DFT results

| Crystal | Space group | System | Method | Mean atomic volume [Å3/atom] |
|---|---|---|---|---|
| LaAuSn | P6_3mc | biaxial ε_∥ = +1%, (0001) plane | DFT-PBEsol | 25 |